{"formula": "LiPd2Sn", "sg": "Fm-3m", "case": "Cu substituting for Pd, 1 in 16", "xc": "BLYP", "density of electronic states g(E) within roughly 0.4 eV on either side of the Fermi level [states/eV per atom]": 0.371}